DFT results

antiperovskite INa3O, -1.2% (001) biaxial strain
functional: PBE
static dielectric constant: 8.1

rhombohedral BaI2 (R-3m, no. 166)
functional: optB86b-vdW
calculated band gap: 3.32 eV